DFT results

Compound, Space group, Theory, Formation energy [eV atom⁻¹]
Ba15EuSc16O40, Pm, r2SCAN, -3.42
CaGeOSe2, P212121, r2SCAN+rVV10, -1.59
NiPt3Si4, P21/m, PBEsol, -0.70
Ti4Hg2SiC2, P63/mmc, r2SCAN, -0.68
RuTa4Te4, C2/c, r2SCAN, -0.41
Ba4V2O8Te, C2/m, r2SCAN, -2.94
VPO2F6, P1, r2SCAN+rVV10, -2.74
Ca2CuNbO6, P21/c, r2SCAN, -2.56
Hg2Ti3O8, C2/c, r2SCAN, -2.34
Fe2Si4O11, P-1, r2SCAN+U, -2.64
NbAs, Pmmn, r2SCAN, -0.75
Ni3Mo4O15, P-1, r2SCAN+U+rVV10, -1.73
RbAgTe, P213, PBEsol, -0.56
CsTi3InBi4, P6/mmm, r2SCAN+rVV10, -0.33
CaAl2S4, I422, r2SCAN, -1.60
LuSbSe3, C2/c, r2SCAN+rVV10, -1.17